Computed values

Formula, Theory, Remark, Result
amorphous Ti55La27Nb18, r2SCAN, a learned potential made the glass; the alloy has partly unmixed, density ρ 5.87 g/cc
"Sn–Se–S glass (8 at.% Sn, 81 at.% Se and 11 at.% S)", r²SCAN+rVV10, a learned potential made the glass, density ρ 4.157 g/cc; Young's modulus (Y) 12.693 GPa; average coordination number 2.173; average bond length d_avg 2.396 angstrom; formation energy E_f 0.012 eV/atom
"SiSrON glass (29.6 at.% Si, 8.4 at.% Sr, 50.9 at.% O and 11.2 at.% N)", a learned potential, -, density ρ 2.943 g/cc; number density (ρ_N) 69.930 atoms/nm³; mean coordination of the cations 4.619
silicon lithium oxide glass (Li/(Si+Li) = 0.28), r²SCAN+rVV10, a learned potential made the glass, density ρ 2.26 g/cc
boron yttrium aluminum oxide glass (B0.5Y0.32Al0.18O1.5), r²SCAN+rVV10, a learned potential made the glass, density ρ 3.53 g/cc
amorphous Ta57La43 oxide, r²SCAN+rVV10, a learned potential made the glass, density ρ 7.246 g/cc; Young's modulus (Y) 81.495 GPa; average cation coordination 6.526; average bond length d_avg 2.242 angstrom; formation energy E_f -3.392 eV/atom
amorphous Si65Sr35 oxide, r²SCAN+rVV10, a learned potential made the glass, density ρ 3.22 g/cc
titanium silicon oxide glass (Ti0.54Si0.46O2), r²SCAN+rVV10, a learned potential made the glass, density ρ 2.946 g/cc; Young's modulus (Y) 72.918 GPa; average cation coordination 4.630; average bond length d_avg 1.779 angstrom; formation energy E_f -3.106 eV/atom
"non-crystalline Fe–Ta–P (80 at.% Fe, 7 at.% Ta and 13 at.% P)", r2SCAN, a learned potential made the glass, density ρ 8.268 g/cc; average coordination number 12.46; average bond length d_avg 2.605 angstrom; formation energy E_f -0.039 eV/atom
"hafnium lanthanum tantalum oxide glass (La/(Hf+La+Ta) = 0.23, Ta/(Hf+La+Ta) = 0.19)", r²SCAN+rVV10, a learned potential made the glass, density ρ 8.44 g/cc
"SiBZrON glass (27.7 at.% Si, 5.9 at.% B, 3.3 at.% Zr, 47.3 at.% O and 15.8 at.% N)", r²SCAN+rVV10, a learned potential made the glass, density ρ 2.680 g/cc; Young's modulus (Y) 102.413 GPa; average cation coordination 3.960; average bond length d_avg 1.680 angstrom; formation energy E_f -2.416 eV/atom
amorphous Si51Al49 oxynitride with 8% N, a learned potential, -, density ρ 2.592 g/cc; number density (ρ_N) 77.288 atoms/nm³; mean coordination of the cations 4.149